Computed values

In the lab, unstrained HfO2 (phase not stated) shows a density of 10.01 g/cm³. Within PBEsol, ferroelectric orthorhombic hafnium oxide (+2.4% biaxial strain in the (010) plane) is found to have an a of 5.330 Å, a b-axis length of 4.917 Å, a c-axis lattice parameter of 5.142 Å, a density of 10.38 g/cm3, a nearest-neighbor distance averaged over all atoms of 2.054 Å and a min. O–1NN distance of 2.023 Å. Cd3Hg3Zn2Se8 (space group Cmm2) (+0.8% biaxial strain in the (001) plane) was studied in PBEsol, where its a equals 8.534 Å, its b-axis length equals 8.534 Å, its c-axis lattice parameter equals 11.83 Å, its density equals 6.559 g/cm3, its nearest-neighbor distance averaged over all atoms equals 2.530 Å and its min. Zn–1NN distance equals 2.461 Å. Within PBE, ordered TaAs0.5P0.5 (space group No. 44) is found to have an a of 3.378 Å, a b-axis length of 3.418 Å, a c-axis lattice parameter of 11.59 Å, a density of 11.61 g/cm3, a nearest-neighbor distance averaged over all atoms of 2.559 Å and a min. P–1NN distance of 2.530 Å. Within PBE, Zr3Ge3N8 (space group No. 44) is found to have an a of 6.011 Å, a b-axis length of 6.317 Å, a c-axis lattice parameter of 9.223 Å, a density of 5.724 g/cm3, a nearest-neighbor distance averaged over all atoms of 1.983 Å and a min. Zr–1NN distance of 2.049 Å.